Relaxed structures from a DFT study of interstitial H near the interface of SiO2 on the polar faces of GaN

They can include metastable forms and reference structures, such as a clean host or a free molecule. Learned potentials proposed many of the starting structures, and made any amorphous part.

A periodic cell (Ga79H7N75O73Si33, charge -1), relaxed in r2SCAN:
267
Lattice="11.4786 0 0 -0.4415 11.4701 0 0.483 -0.349 25.1699" pbc="T T T"
N 2.3 8.855 0.423
N 8.46 7.209 0.499
N 4.593 11.12 0.59
N 9.382 4.189 0.684
N 6.25 4.887 0.729
N 3.223 5.736 0.702
N 0.118 6.484 0.702
N 5.411 8.017 0.672
N 1.886 0.468 0.835
N 1.01 3.473 0.843
N 10.708 9.57 0.809
N 7.721 10.364 0.827
N 10.316 1.195 0.893
N 7.197 1.935 0.884
N 4.108 2.73 0.954
Ga 10.256 7.742 1.249
Ga 4.071 9.353 1.212
Ga 3.716 0.89 1.346
Ga 8.014 5.437 1.262
Ga 1.88 7.064 1.259
Ga 7.198 8.556 1.318
Ga 1.025 10.097 1.314
Ga 6.758 0.122 1.378
Ga 8.978 2.438 1.431
Ga 2.763 4.002 1.438
Ga 11.122 4.744 1.359
Ga 4.998 6.207 1.364
Ga 0.563 1.709 1.503
Ga 5.877 3.194 1.519
Ga 9.455 10.895 1.486
N 8.056 5.493 3.243
N 1.897 7.043 3.233
N 10.254 7.779 3.229
N 4.085 9.32 3.2
N 6.75 0.128 3.327
N 3.674 0.896 3.317
N 11.145 4.724 3.311
N 4.984 6.257 3.297
N 7.19 8.538 3.261
N 1.014 10.076 3.268
N 0.581 1.679 3.417
N 8.954 2.439 3.376
N 5.863 3.199 3.427
N 2.765 3.98 3.366
N 9.416 10.849 3.401
Ga 0.119 6.523 3.903
Ga 8.509 7.258 3.923
Ga 5.411 8.051 3.912
Ga 2.338 8.815 3.916
Ga 10.736 9.544 3.949
Ga 4.54 11.084 3.949
Ga 1.913 0.379 3.972
Ga 10.285 1.168 4.031
Ga 7.189 1.91 4.001
Ga 4.082 2.679 4.009
Ga 0.999 3.476 4.002
Ga 9.373 4.241 3.963
Ga 6.311 5.003 3.986
Ga 3.219 5.773 3.953
Ga 7.633 10.319 3.962
N 1.899 0.377 5.92
N 7.175 1.93 5.924
N 0.999 3.457 5.928
N 9.373 4.239 5.908
N 6.3 5.009 5.928
N 3.236 5.761 5.894
N 0.127 6.514 5.867
N 8.515 7.261 5.87
N 5.423 8.05 5.867
N 2.328 8.819 5.86
N 10.735 9.555 5.896
N 7.629 10.321 5.902
N 4.543 11.089 5.895
N 10.283 1.153 5.97
N 4.078 2.685 5.953
Ga 6.752 0.137 6.549
Ga 8.938 2.447 6.543
Ga 11.148 4.726 6.534
Ga 1.907 7.032 6.504
Ga 10.27 7.783 6.536
Ga 7.195 8.534 6.543
Ga 4.094 9.307 6.54
Ga 3.662 0.878 6.581
Ga 0.593 1.663 6.574
Ga 5.857 3.22 6.564
Ga 2.756 3.991 6.566
Ga 8.055 5.505 6.594
Ga 4.989 6.29 6.6
Ga 1.007 10.074 6.574
Ga 9.393 10.809 6.571
N 1.926 7.022 8.428
N 6.772 0.192 8.468
N 3.67 0.869 8.528
N 0.603 1.652 8.525
N 8.93 2.447 8.466
N 5.84 3.243 8.508
N 2.728 4.002 8.503
N 11.144 4.702 8.474
N 10.277 7.78 8.486
N 7.252 8.499 8.466
N 4.052 9.295 8.462
N 0.992 10.083 8.545
N 9.388 10.79 8.514
N 8.04 5.486 8.555
N 5.002 6.317 8.56
Ga 10.255 1.143 9.024
Ga 0.166 6.505 9.001
Ga 7.162 1.954 9.124
Ga 4.054 2.703 9.073
Ga 9.377 4.205 9.135
Ga 2.321 8.785 9.122
Ga 1.92 0.381 9.222
Ga 0.982 3.446 9.184
Ga 6.256 5.004 9.248
Ga 3.237 5.776 9.186
Ga 8.523 7.263 9.187
Ga 5.49 8.146 9.246
Ga 10.722 9.541 9.203
Ga 7.566 10.298 9.214
Ga 4.613 11.047 9.166
H 5.87 9.803 9.93
N 10.231 1.175 10.902
N 0.227 6.511 10.868
N 3.978 2.756 10.96
N 7.123 1.931 11.079
N 9.355 4.193 11.076
N 3.223 5.747 11.113
N 2.396 8.791 11.072
N 0.897 3.422 11.205
N 8.512 7.26 11.179
N 7.782 10.361 11.182
N 4.488 11.17 11.184
N 1.909 0.401 11.278
N 6.219 4.931 11.265
N 5.474 7.969 11.336
N 10.808 9.478 11.25
Ga 4.166 9.326 11.493
Ga 11.105 4.833 11.603
Ga 6.787 0.129 11.71
Ga 3.715 1.049 11.749
Ga 0.429 1.57 11.698
Ga 8.914 2.397 11.668
Ga 5.721 3.097 11.724
Ga 10.352 7.595 11.655
Ga 9.557 10.897 11.703
Ga 2.709 3.993 11.798
Ga 8.016 5.439 11.772
Ga 1.905 7.001 11.776
Ga 7.262 8.606 11.915
Ga 1.12 10.02 11.896
Ga 4.91 6.225 12
O 10.651 6.02 13.068
O 10.979 0.34 13.207
O 4.889 2.078 13.227
H 2.687 3.931 13.327
H 1.687 6.953 13.287
O 8.957 2.008 13.445
O 6.672 -0.128 13.472
O 8.19 5.31 13.569
O 7.402 8.939 13.719
O 1.495 9.772 13.654
O 4.785 6.271 13.839
Si 9.614 5.578 14.246
Si 9.835 0.936 14.262
Si 7.089 10.371 14.417
Si 4.971 2.448 14.82
O 8.518 11.127 14.772
O 6.082 3.648 14.895
O 3.207 8.087 14.899
Si 2.411 9.497 14.931
O 10.133 4.261 15.007
O 3.559 10.656 14.968
Si 3.926 6.658 15.142
O 3.525 2.949 15.348
O 9.632 6.837 15.273
O 2.772 5.517 15.386
O 10.578 1.684 15.494
O 0.981 3.497 15.711
O 6.12 10.264 15.734
O 5.428 1.221 15.763
Si 10.892 3.207 15.958
Si 2.488 4.031 15.953
O 7.376 5.856 16.047
Si 4.75 11.098 15.98
Si 6.792 4.325 16.179
O 1.552 9.551 16.294
Si 8.531 6.957 16.436
O 4.782 6.787 16.561
O 7.918 3.308 16.727
O 8.199 8.535 16.661
O 10.516 9.883 16.857
O 5.64 4.447 17.323
O 10.363 3.351 17.505
O 2.636 4.086 17.544
Si 0.512 9.592 17.499
Si 9.035 9.664 17.485
O 4.237 10.811 17.492
O 8.13 10.992 17.688
Si 5.278 5.938 17.87
O 9.126 6.481 17.868
Si 8.83 3.214 18.07
O 0.529 8.169 18.299
O 0.937 10.792 18.525
O 6.609 6.443 18.701
O 8.574 1.832 18.854
Si 2.756 4.863 18.933
O 4.073 5.816 18.937
Si 4.884 -0.172 19.019
Si 8.019 0.325 19
O 9.382 9.201 19.008
O 8.368 4.379 19.111
Si 8.146 5.987 19.064
O 6.428 0.275 19.15
O 1.466 5.803 19.202
O 4.001 1.169 19.277
Si 1.001 7.303 19.589
O 2.907 3.666 19.989
O 4.032 10.054 20.005
Si 1.208 -0.137 20.051
O 2.279 8.051 20.235
O 1.653 1.404 20.274
Si 3.133 2.102 20.29
O 8.156 11.08 20.345
Si 9.443 10.11 20.356
O 8.608 6.644 20.457
O 10.704 11.112 20.464
O 11.245 7.137 20.647
Si 2.879 9.381 20.94
O 1.687 10.468 21.054
Si 9.786 7.373 21.299
O 9.507 8.961 21.477
O 3.967 2.183 21.667
O 5.357 0.027 22.324
O 3.253 8.933 22.462
Si 4.843 1.465 22.8
O 9.675 6.756 22.818
O 5.741 8.953 23.387
O 4.926 4.464 23.489
O 11.067 4.589 23.52
O 2.333 5.04 23.542
O 1.131 7.643 23.488
O 6.058 2.231 23.559
O 9.791 2.227 23.596
O 8.369 4.406 23.61
O 6.984 6.561 23.64
O 1.128 1.187 23.709
O 7.792 -0.251 23.781
O 4.285 6.903 23.784
O 8.33 8.637 23.813
Si 2.293 8.7 23.773
Ga 5.605 10.691 23.776
O 9.917 10.656 23.805
O 3.706 1.025 23.94
Ga 0.768 5.894 23.918
Si 8.537 7.052 23.933
O 1.641 10.198 23.859
Si 9.798 3.765 24.031
Ga 6.61 4 23.958
Ga 10.864 0.894 24.095
Si 3.783 5.376 24.078
Si 5.742 7.555 24.075
Si 2.314 0.276 24.248
Si 8.452 10.171 24.229
H 7.65 1.555 25.028
H 1.505 3.069 24.989
H 11.137 9.341 24.963
H 4.666 2.408 25.11

A periodic cell (Ga79H7N75O73Si33, charge -1), relaxed in r2SCAN:
267
Lattice="11.4786 0 0 -0.4415 11.4701 0 0.483 -0.349 25.1699" pbc="T T T"
N 2.251 8.835 0.392
N 8.415 7.193 0.462
N 5.364 7.985 0.643
N 4.54 11.092 0.569
N 9.325 4.169 0.658
N 6.2 4.864 0.712
N 3.174 5.716 0.676
N 0.066 6.464 0.671
N 1.83 0.443 0.805
N 0.958 3.457 0.809
N 10.656 9.55 0.78
N 7.662 10.33 0.785
N 10.256 1.182 0.871
N 7.137 1.908 0.864
N 4.053 2.712 0.945
Ga 7.962 5.421 1.235
Ga 1.829 7.043 1.224
Ga 10.2 7.72 1.214
Ga 4.022 9.324 1.185
Ga 3.661 0.868 1.318
Ga 11.065 4.721 1.326
Ga 4.944 6.183 1.346
Ga 7.144 8.527 1.283
Ga 0.973 10.074 1.284
Ga 6.704 0.095 1.354
Ga 8.913 2.422 1.405
Ga 2.705 3.985 1.418
Ga 9.392 10.875 1.446
Ga 0.509 1.692 1.463
Ga 5.825 3.17 1.506
N 7.985 5.47 3.22
N 1.834 7.021 3.198
N 10.177 7.751 3.194
N 7.111 8.516 3.227
N 4.023 9.296 3.18
N 0.953 10.052 3.239
N 6.676 0.107 3.307
N 3.61 0.873 3.293
N 8.873 2.426 3.349
N 2.696 3.96 3.348
N 11.073 4.695 3.278
N 4.916 6.233 3.283
N 0.516 1.664 3.375
N 5.799 3.173 3.416
N 9.336 10.83 3.366
Ga 1.841 0.366 3.929
Ga 9.303 4.22 3.947
Ga 3.146 5.753 3.936
Ga 0.054 6.495 3.852
Ga 8.421 7.239 3.89
Ga 5.34 8.026 3.901
Ga 2.278 8.787 3.891
Ga 10.663 9.521 3.893
Ga 7.549 10.292 3.928
Ga 4.469 11.059 3.935
Ga 10.215 1.162 3.972
Ga 7.121 1.881 3.998
Ga 4.014 2.658 3.986
Ga 0.926 3.454 3.982
Ga 6.242 4.978 3.97
N 0.054 6.481 5.803
N 8.39 7.246 5.837
N 2.267 8.785 5.842
N 10.646 9.53 5.835
N 1.812 0.372 5.873
N 10.202 1.157 5.9
N 7.099 1.891 5.935
N 4.003 2.665 5.932
N 0.916 3.434 5.912
N 9.289 4.218 5.898
N 6.214 4.98 5.915
N 3.147 5.741 5.88
N 5.334 8.021 5.868
N 7.52 10.291 5.87
N 4.454 11.064 5.894
Ga 10.172 7.726 6.427
Ga 9.297 10.823 6.444
Ga 3.564 0.867 6.549
Ga 8.871 2.419 6.548
Ga 2.675 3.966 6.544
Ga 11.07 4.715 6.521
Ga 1.806 7.004 6.497
Ga 0.936 10.057 6.482
Ga 6.66 0.102 6.561
Ga 0.493 1.64 6.556
Ga 5.779 3.193 6.557
Ga 7.967 5.486 6.58
Ga 4.897 6.252 6.585
Ga 7.091 8.518 6.559
Ga 4.019 9.281 6.551
N 10.137 7.698 8.335
N 1.799 7 8.427
N 0.907 10.062 8.423
N 9.277 10.826 8.355
N 6.656 0.11 8.515
N 3.545 0.868 8.501
N 0.483 1.623 8.508
N 8.862 2.405 8.48
N 5.766 3.207 8.503
N 2.647 3.975 8.476
N 11.063 4.701 8.458
N 7.944 5.481 8.537
N 7.076 8.522 8.529
N 4.003 9.281 8.509
N 4.891 6.256 8.555
Ga 10.587 9.507 8.868
Ga 0.021 6.512 9.045
Ga 10.172 1.086 9.102
Ga 7.09 1.922 9.132
Ga 3.972 2.698 9.068
Ga 9.297 4.195 9.117
Ga 2.196 8.775 9.107
Ga 7.586 10.309 9.148
Ga 4.441 11.071 9.128
Ga 1.781 0.334 9.19
Ga 0.893 3.425 9.152
Ga 3.106 5.745 9.184
Ga 8.424 7.262 9.183
Ga 6.19 4.97 9.257
Ga 5.318 8.033 9.257
H 10.355 9.348 10.372
N 0.003 6.58 10.949
N 10.165 1.021 11.022
N 3.935 2.735 10.969
N 9.292 4.18 11.031
N 2.153 8.79 11.006
N 7.081 1.938 11.074
N 0.845 3.42 11.105
N 3.099 5.749 11.117
N 7.65 10.325 11.081
N 4.435 11.098 11.111
N 1.821 0.345 11.207
N 8.443 7.3 11.173
N 6.178 4.965 11.273
N 5.287 8.086 11.292
Ga 6.702 0.133 11.641
Ga 3.609 0.981 11.578
Ga 11.037 4.788 11.631
Ga 0.41 1.608 11.731
Ga 8.882 2.392 11.669
Ga 10.256 7.874 11.68
Ga 3.832 9.358 11.712
Ga 5.683 3.113 11.761
Ga 2.617 3.967 11.793
Ga 8.016 5.454 11.797
Ga 1.742 7.013 11.777
Ga 4.817 6.253 11.946
Ga 7.126 8.603 11.861
Ga 9.399 10.771 11.936
Ga 1.012 10.028 12.068
N 10.717 9.513 12.493
O 5.014 2.202 13.278
H 2.597 3.849 13.317
O 11.06 5.382 13.346
H 1.666 7.105 13.303
O 6.697 -0.029 13.418
O 11.502 1.043 13.439
O 2.45 9.874 13.359
O 9.14 2.313 13.467
O 8.402 5.35 13.553
O 7.402 9.029 13.634
O 4.803 6.284 13.782
O 8.807 11.235 14.078
Si 10.085 1.237 14.202
Si 7.268 10.518 14.244
Si 9.806 5.424 14.335
Si 5.082 2.519 14.868
Si 2.773 9.517 14.941
O 6.197 3.707 15.023
O 3.278 8.008 15.053
Si 4.006 6.572 15.152
O 9.799 6.806 15.241
O 3.994 10.52 15.193
O 3.588 2.927 15.364
O 10.003 4.26 15.432
O 2.826 5.457 15.357
O 10.436 1.69 15.717
O 6.613 10.565 15.736
O 5.567 1.306 15.821
O 0.993 3.453 15.836
Si 2.525 3.987 15.967
O 1.568 9.706 16.015
O 7.568 5.793 16.126
Si 5.145 11.186 16.091
Si 10.908 3.182 16.192
Si 6.958 4.28 16.326
Si 8.739 6.91 16.447
O 4.929 6.672 16.522
O 8.383 8.495 16.698
O 8.007 3.209 16.934
O 10.612 9.942 16.89
Si 0.665 9.637 17.361
O 2.781 4.096 17.54
O 5.811 4.423 17.475
Si 9.161 9.635 17.564
O 4.723 10.837 17.608
O 10.491 3.289 17.772
Si 5.425 5.938 17.899
O 9.301 6.447 17.906
O 8.257 10.961 17.86
O 0.728 8.198 18.155
Si 8.936 3.187 18.272
O 1.181 10.794 18.4
O 6.747 6.504 18.706
Si 2.896 4.899 18.912
O 4.192 5.881 18.94
O 8.728 1.818 19.091
O 1.597 5.835 19.138
Si 8.272 6.02 19.093
O 9.543 9.132 19.064
Si 5.125 -0.164 19.151
Si 8.203 0.301 19.202
O 8.456 4.41 19.238
O 4.186 1.157 19.308
O 6.628 0.3 19.47
Si 1.109 7.333 19.495
Si 1.394 -0.102 19.911
O 3.084 3.707 19.969
O 4.194 10.018 20.036
O 1.777 1.458 20.1
Si 3.26 2.13 20.238
O 2.341 8.109 20.194
O 10.898 11.113 20.314
Si 9.672 10.073 20.387
O 8.702 6.729 20.476
O 11.348 7.107 20.546
O 8.374 11.013 20.503
Si 2.977 9.404 20.927
O 1.856 10.568 20.983
Si 9.937 7.371 21.298
O 9.819 8.968 21.538
O 3.973 2.189 21.68
O 5.31 0.006 22.328
O 3.251 8.928 22.464
Si 4.817 1.447 22.812
O 9.739 6.738 22.817
O 1.106 7.617 23.446
O 5.732 8.925 23.368
O 4.888 4.426 23.476
O 11.047 4.536 23.507
O 2.296 5.022 23.514
O 6.035 2.199 23.581
O 9.724 2.206 23.571
O 8.334 4.402 23.581
O 6.976 6.547 23.601
O 1.078 1.175 23.687
O 4.266 6.868 23.747
O 8.332 8.619 23.733
Si 2.254 8.687 23.741
O 7.747 -0.27 23.754
O 1.589 10.182 23.814
O 9.876 10.65 23.793
Ga 5.565 10.656 23.765
O 3.658 1.013 23.932
Ga 6.578 3.979 23.942
Ga 0.726 5.871 23.886
Si 8.536 7.034 23.88
Si 9.753 3.744 24.006
Si 5.721 7.521 24.042
Ga 10.812 0.888 24.073
Si 3.746 5.35 24.05
Si 2.264 0.258 24.217
Si 8.409 10.148 24.186
H 11.085 9.323 24.934
H 7.58 1.532 25.008
H 1.458 3.059 24.956
H 4.615 2.399 25.101

A periodic cell (Ga79H7N75O73Si33, charge -1), relaxed in r2SCAN:
267
Lattice="11.4786 0 0 -0.4415 11.4701 0 0.483 -0.349 25.1699" pbc="T T T"
N 2.284 8.881 0.418
N 8.445 7.239 0.496
N 4.579 11.145 0.586
N 9.364 4.217 0.68
N 6.234 4.916 0.725
N 3.206 5.766 0.702
N 0.1 6.514 0.701
N 5.397 8.044 0.671
N 1.875 0.498 0.827
N 0.995 3.506 0.831
N 10.696 9.6 0.805
N 7.707 10.384 0.815
N 10.299 1.222 0.886
N 7.181 1.958 0.875
N 4.094 2.759 0.946
Ga 10.24 7.772 1.248
Ga 4.057 9.38 1.212
Ga 3.706 0.919 1.342
Ga 7.999 5.468 1.262
Ga 1.863 7.094 1.26
Ga 7.183 8.582 1.32
Ga 1.013 10.126 1.313
Ga 6.745 0.147 1.374
Ga 8.96 2.467 1.425
Ga 2.747 4.031 1.433
Ga 11.105 4.773 1.356
Ga 4.981 6.235 1.365
Ga 0.549 1.741 1.487
Ga 5.864 3.221 1.513
Ga 9.438 10.922 1.481
N 8.042 5.535 3.24
N 1.881 7.083 3.232
N 10.234 7.814 3.225
N 4.075 9.354 3.203
N 6.735 0.158 3.324
N 3.665 0.93 3.312
N 11.13 4.762 3.304
N 4.969 6.293 3.299
N 7.172 8.574 3.262
N 1.007 10.107 3.264
N 0.568 1.718 3.399
N 8.934 2.478 3.367
N 5.852 3.231 3.419
N 2.75 4.018 3.359
N 9.4 10.883 3.395
Ga 0.101 6.562 3.902
Ga 8.492 7.301 3.934
Ga 5.398 8.086 3.921
Ga 2.332 8.849 3.926
Ga 10.724 9.578 3.942
Ga 1.897 0.417 3.953
Ga 10.271 1.209 4.011
Ga 7.174 1.939 4
Ga 4.07 2.719 3.997
Ga 0.982 3.514 3.994
Ga 9.359 4.28 3.959
Ga 6.299 5.037 3.979
Ga 3.198 5.812 3.95
Ga 7.618 10.353 3.965
Ga 4.528 11.116 3.953
N 1.883 0.424 5.892
N 10.27 1.207 5.942
N 7.157 1.956 5.927
N 4.067 2.734 5.938
N 0.981 3.505 5.918
N 9.357 4.288 5.898
N 6.288 5.045 5.917
N 3.211 5.808 5.891
N 0.109 6.564 5.861
N 8.492 7.319 5.883
N 5.411 8.087 5.883
N 2.337 8.857 5.877
N 10.731 9.596 5.881
N 7.615 10.362 5.906
N 4.528 11.127 5.908
Ga 3.635 0.933 6.55
Ga 8.924 2.495 6.528
Ga 11.133 4.78 6.536
Ga 1.878 7.074 6.521
Ga 9.397 10.863 6.535
Ga 6.74 0.169 6.562
Ga 0.578 1.708 6.555
Ga 5.848 3.26 6.558
Ga 2.738 4.036 6.552
Ga 8.041 5.556 6.597
Ga 4.969 6.313 6.583
Ga 10.254 7.832 6.553
Ga 7.176 8.584 6.574
Ga 4.097 9.345 6.571
Ga 1.004 10.12 6.558
N 8.904 2.498 8.444
N 6.745 0.185 8.511
N 3.631 0.948 8.492
N 0.591 1.7 8.498
N 5.839 3.276 8.499
N 2.714 4.053 8.481
N 11.133 4.765 8.469
N 8.024 5.553 8.536
N 4.973 6.314 8.544
N 1.887 7.073 8.45
N 10.249 7.844 8.486
N 7.184 8.598 8.521
N 4.112 9.349 8.536
N 1.022 10.134 8.5
N 9.409 10.866 8.461
Ga 10.248 1.219 9.008
Ga 7.157 1.992 9.13
Ga 4.043 2.774 9.058
Ga 9.358 4.267 9.122
Ga 0.107 6.572 9.059
Ga 2.308 8.835 9.132
Ga 7.662 10.378 9.144
Ga 4.527 11.17 9.112
Ga 1.891 0.425 9.217
Ga 0.967 3.494 9.163
Ga 3.193 5.815 9.189
Ga 5.457 8.071 9.22
Ga 10.742 9.599 9.22
Ga 6.271 5.036 9.256
Ga 8.514 7.329 9.273
N 10.2 1.292 10.886
N 3.989 2.816 10.939
N 0.168 6.528 10.949
N 9.335 4.251 11.039
N 7.114 1.994 11.086
N 0.912 3.456 11.139
N 3.182 5.819 11.113
N 2.336 8.838 11.073
N 10.834 9.738 11.103
N 7.717 10.42 11.092
N 4.517 11.196 11.092
N 8.398 7.281 11.155
N 5.439 8.113 11.249
N 1.949 0.473 11.271
N 6.206 4.991 11.274
H 10.927 7.179 11.28
Ga 4.079 9.391 11.467
Ga 11.088 4.808 11.64
Ga 9.546 10.979 11.577
Ga 6.78 0.189 11.666
Ga 3.737 1.103 11.714
Ga 0.435 1.618 11.656
Ga 8.901 2.492 11.678
Ga 5.713 3.169 11.711
Ga 2.691 4.037 11.775
Ga 8.043 5.539 11.758
Ga 1.842 7.06 11.818
Ga 7.296 8.634 11.815
Ga 4.896 6.308 11.944
Ga 1.041 10.087 11.862
O 10.969 0.393 13.175
O 4.872 2.05 13.199
H 2.697 3.943 13.3
H 1.681 7.014 13.33
O 6.638 -0.154 13.419
O 11.043 5.278 13.394
O 8.972 2.084 13.465
O 8.342 5.204 13.524
O 1.484 9.777 13.623
O 7.537 8.997 13.674
O 4.789 6.36 13.79
Ga 9.882 8.685 13.898
Si 9.852 0.984 14.239
Si 9.735 5.3 14.293
Si 7.086 10.413 14.383
O 8.507 11.171 14.744
Si 4.93 2.402 14.799
O 6.072 3.573 14.917
Si 2.381 9.477 14.905
O 3.554 10.611 14.935
O 3.163 8.061 14.954
Si 3.924 6.642 15.119
O 9.666 6.729 15.197
O 3.467 2.893 15.299
O 2.791 5.473 15.335
O 9.884 4.187 15.441
O 10.607 1.631 15.518
O 5.387 1.176 15.746
O 6.119 10.242 15.691
O 0.917 3.522 15.798
Si 2.463 4.003 15.926
O 7.426 5.71 16.037
Si 4.729 11.052 15.957
Si 10.862 3.114 16.121
Si 6.803 4.195 16.221
O 1.502 9.557 16.259
Si 8.581 6.801 16.414
O 4.804 6.726 16.534
O 8.256 8.4 16.611
O 7.856 3.137 16.841
O 10.479 9.814 16.844
O 5.639 4.384 17.339
O 2.708 4.058 17.504
Si 0.494 9.57 17.487
Si 9.009 9.557 17.495
O 4.214 10.748 17.464
O 10.358 3.103 17.684
O 8.075 10.865 17.712
Si 5.291 5.886 17.853
O 9.169 6.354 17.855
Si 8.794 3.067 18.171
O 0.535 8.156 18.302
O 0.897 10.789 18.492
O 6.642 6.386 18.664
Si 2.772 4.828 18.898
O 4.091 5.78 18.933
Si 4.824 -0.228 18.996
Si 7.961 0.191 19.039
O 8.508 1.701 18.971
O 9.375 9.095 19.006
O 1.469 5.765 19.12
Si 8.164 5.901 19.06
O 6.373 0.167 19.163
O 3.963 1.13 19.233
O 8.357 4.291 19.157
Si 1.001 7.245 19.568
Si 1.156 -0.176 20.032
O 2.864 3.623 19.952
O 3.945 10.02 19.987
O 2.278 7.961 20.246
O 1.644 1.344 20.295
Si 3.114 2.065 20.265
Si 9.429 10.026 20.347
O 8.622 6.59 20.441
O 8.084 10.91 20.367
O 10.634 11.101 20.396
O 11.252 7.036 20.627
Si 2.818 9.324 20.933
O 1.575 10.357 21.021
Si 9.804 7.303 21.291
O 9.578 8.898 21.471
O 3.976 2.174 21.622
O 5.334 0.03 22.323
O 3.223 8.926 22.457
Si 4.834 1.478 22.784
O 9.661 6.73 22.822
O 5.73 8.971 23.383
O 6.051 2.248 23.535
O 4.901 4.47 23.497
O 11.061 4.597 23.521
O 2.317 5.074 23.538
O 1.094 7.674 23.496
O 9.771 2.247 23.593
O 8.351 4.419 23.604
O 6.974 6.584 23.639
O 1.111 1.212 23.704
O 7.779 -0.233 23.771
O 4.279 6.919 23.779
Si 2.267 8.722 23.776
O 8.336 8.657 23.785
O 1.64 10.231 23.845
Ga 5.593 10.708 23.776
O 9.904 10.68 23.79
O 3.687 1.067 23.923
Ga 0.748 5.918 23.92
Si 8.527 7.073 23.93
Si 9.781 3.786 24.029
Ga 6.593 4.017 23.954
Ga 10.848 0.917 24.091
Si 3.767 5.399 24.079
Si 5.731 7.575 24.075
Si 2.303 0.308 24.242
Si 8.441 10.19 24.217
H 7.635 1.577 25.019
H 1.489 3.108 24.978
H 11.125 9.369 24.958
H 4.645 2.436 25.101
